First-principles data

According to SevenNet-0 (machine-learned potential), SnPb4Ge5 (I-4m2, tetragonal) has a bulk modulus of 42 GPa.
At the PET-OMat-S (machine-learned potential) level, Ga4AsSb2P (Pm, monoclinic) shows a bulk modulus of 53 GPa.